DFT results

Q: What does HSE06-D3(BJ)//r²SCAN+rVV10 give for the reaction O-H* + HfCp(OMe)3 → O-Hf(C5H5)(OMe)2* + MeOH (HfCp(OMe)3 = (cyclopentadienyl)trimethoxohafnium) at a full inhibitor layer of acetic acid (bound by AcOH + OH* → C2H3O2* + H2O; 3.4 per nm²) on amorphous SiO2 with 4.1 OH per nm² (1.45 nm² cell) (remark: not checked against measurements; one patch of a glass that a learned potential made; the slab has a lower form)?
A: The apparent activation energy relative to the separated reactants is -0.16 eV, the activation energy E_a referenced to the adsorbed state is 0.59 eV, the ΔE_TS, inhibited minus uninhibited surface, each at its best site is 1.01 eV, the ΔE, separated reactants → adsorbed products is -0.34 eV and the overall energy change of reaction from isolated reactants to isolated products is -0.19 eV.

Task: estimate the optB88-vdW//r²SCAN+rVV10 result for the reaction [C5H7O2]* + Ru(tmm)(CO)3 → [C5H7O2]Ru(tmm)(CO)2* + CO (Ru(tmm)(CO)3 = tricarbonyl(trimethylenemethane)ruthenium) at a full inhibitor layer of acetylacetone (enol) (bound by Hacac + NH2* → C5H7O2* + NH3; 3.4 per nm²), less one molecule per cell, on amorphous Si3N4 with 4.3 NH2 and 4.3 NH per nm² (1.16 nm² cell) (remark: not checked against measurements; an unconfirmed saddle; its edge-sharing tetrahedra may be unusually reactive; one patch of a glass that a learned potential made; the slab has a lower form).
Answer: apparent activation energy relative to the separated reactants 1.02 eV and activation energy E_a referenced to the adsorbed state 1.92 eV

Task: estimate the rev-vdW-DF2//r²SCAN+rVV10 result for the reaction Ru(tmm)(CO)3 → Ru(tmm)(CO)2* + CO* (Ru(tmm)(CO)3 = tricarbonyl(trimethylenemethane)ruthenium) at a full inhibitor layer of pivalic acid (bound by tBuCOOH → C5H9O2* + ½ H2; 3.8 per nm²), less one molecule per cell, on bare Ru(0001) (1.57 nm² cell) (remark: not checked against measurements; the inhibitors move aside, over an unknown barrier; the top may be a constrained point on the way into the layer).
Answer: apparent activation energy relative to the separated reactants 0.29 eV and ΔE_TS, inhibited minus uninhibited surface, each at its best site 3.63 eV

Task: estimate the ωB97M-V//r²SCAN+rVV10 result for the reaction O-[C4H12NSi]* + Mo(NtBu)2(NMe2)2 → O-Mo(NtBu)2(NMe2)* + [C4H12NSi]NMe2 (Mo(NtBu)2(NMe2)2 = bis(tert-butylimido)bis(dimethylamido)molybdenum) at a full inhibitor layer of bis(dimethylamino)dimethylsilane (bound by SiMe2(NMe2)2 + H* → SiC4H12N* + C2H7N; 1.8 per nm²) on a-Al2O3 with an OH site density of 7.2 sites/nm² (1.11 nm² cell) (remark: not checked against measurements; a higher saddle may lie on the way; an unconfirmed saddle; one patch of a glass that a learned potential made; the slab has a lower form).
Answer: apparent activation energy relative to the separated reactants 2.42 eV